Computed values

cubic Eu3InO (Pm-3m) by DFT (PBE) => magnetization M 4.22 μB/atom
4H-SiC (P63mc), -1% biaxial strain in the (10-10) plane by DFT (PBEsol) => reciprocal of the direction-averaged inverse hole effective mass 0.635 m0, elastic strain energy 4.092 meV atom⁻¹, half-trace of the in-plane stress tensor (compression negative) -5.663 GPa; vs experiment: unstrained SiC (4H, P63mc): hole mass = 1 m_e (300 K)
monoclinic ordered Ga1.5Al0.5O3 (Cm), -1.6% uniaxial strain along [010] by DFT (PBE) => maximum first-shell O–neighbour separation r_max 2.079 Å, average transverse strain 0.399 %
MoSeS (C2/m) by SevenNet-0+D3(BJ) (machine-learned potential) => average volume per atom 18.9 Å3/atom
rock salt SrTe, +1% uniaxial strain along [111] by CHGNet 0.3.0 (machine-learned potential) => average volume per atom 37.8 Å3/atom
Gd2Co2NiSi5 (C2/c) by PBE+U => cell parameter a 10.92 Å, b-axis length 11.42 Å, cell length c 5.593 Å, ∠(a, c) of the conventional cell 119.3 deg
orthorhombic ordered In0.5Ga0.25Al0.25As (Pmm2), -0.8% biaxial strain in the (100) plane by DFT (PBEsol) => elastic strain energy 1.420 meV atom⁻¹, half-trace of the in-plane stress tensor (compression negative) -1.021 GPa
trigonal HfNb2CN2 (P3m1), -1% biaxial strain in the (11-20) plane by r2SCAN meta-GGA => calculated bandgap energy 0.00 eV
monoclinic ordered Ge0.625Si0.375 (Cm), -2% uniaxial strain along [010] by GFN1-xTB (tight binding) => average volume per atom 23.2 Å3/atom
cubic Ni2AgGe (Fm-3m) by DFT (PBEsol) => frequency of the lowest Γ-point optical mode (negative values denote imaginary frequencies) 156.9 1/cm
orthorhombic VNbS4 (Cmmm) by DFT (PBEsol) => average volume per atom 18.2 Å3/atom
tetragonal ordered Ga0.75Al0.25As (P-4m2), +2% biaxial strain in the (001) plane by GFN1-xTB (tight binding) => frequency of the lowest Γ-point optical mode (negative values denote imaginary frequencies) 56.82 1/cm